Computed values

| formula | space group | case | method | remark | result | observed |
|---|---|---|---|---|---|---|
| WMo3Ni4 | P-6m2 | - | MS2 | - | electronic density of states near the Fermi level (within about 0.2 eV) 0.991 states/eV per atom | - |
| HfPtGe2 | Pmn2_1 | (001) biaxial strain, ε = -2% | GGA-PBE | - | electronic density of states near the Fermi level (within about 0.2 eV) 0.380 states/eV per atom; total energy per atom referenced to zero strain 7.804 meV/atom; mean in-plane stress (negative in compression) -3.510 GPa | - |
| HfNiGe2 | Pmn2_1 | - | SevenNet-0 (machine-learned potential) | without LO-TO splitting | highest Γ-point phonon frequency 276 cm⁻¹ | - |
| Sc3In2AlN6 | P3m1 | (0001) biaxial strain, ε = +0.75% | GGA-PBEsol | - | m_e* 0.38 m0 | - |
| ordered Ga0.5Al0.5P | P3m1 | - | GGA-PBE | - | polycrystalline shear modulus in the Voigt-Reuss-Hill approximation 47.96 GPa; VRH Young's modulus 119.8 GPa; elastic stiffness constant C11 150.1 GPa; elastic stiffness constant C12 51.31 GPa; elastic stiffness constant C13 35.57 GPa | - |
| 10H-SiC | P3m1 | -1% uniaxial strain along [0001] | HSE06@PBE | - | calculated energy band gap 2.93 eV | unstrained SiC (hexagonal, P63mc): band gap = 3.0 eV (293 K) |
| AuPd3Sn4 | C2/m | - | PET-OMat-S (machine-learned potential) | - | polycrystalline shear modulus in the Voigt-Reuss-Hill approximation 18.21 GPa; VRH Young's modulus 51.12 GPa; Poisson's ratio (Hill) 0.404; longitudinal wave velocity of the polycrystalline aggregate 3.421 km s⁻¹; S-wave velocity of the polycrystalline material 1.376 km s⁻¹; Debye temperature derived from elastic moduli 167.1 K | - |
| TiW2NbC4 | Pmm2 | - | r²SCAN | - | average volume per atom 10.8 A^3/atom | - |
| Ba2BiNbO6 | P4/mmm | - | GGA-PBE | - | electronic density of states near the Fermi level (within about 0.2 eV) 0.110 states/eV per atom | - |
| GaAlAsSb | R3m | - | PET-OMAD-S (machine-learned potential) | - | E_f -0.19 eV/atom | - |
| MnVSi2 | P2_1 | under uniaxial strain of -3.6% in the [010] direction, other dimensions fixed | GGA-PBEsol | - | ⟨d_NN⟩ 2.287 Å; shortest Si–X distance (X in the first shell) 2.218 Å; longest Si–neighbour distance in the first coordination sphere 2.909 Å | - |
| HfNbTiO6 | Imm2 | - | GGA-PBEsol | - | electronic density of states near the Fermi level (within about 0.2 eV) 0.714 states/eV per atom; spin polarization ratio near the Fermi energy 20.88 %; maximum site-projected spin moment 0.404 μB | - |